Computed values

HfNb2TiO8 (Cmm2, No. 35) ([001] axis strained uniaxially by +1.5%) was studied in LAK, where its total magnetic moment per atom equals 0.17 Bohr magnetons per atom.
Ru3Rh (Pmm2, No. 25) was studied in PET-OMat-S (machine-learned potential), where its enthalpy of formation equals 0.01 eV atom⁻¹.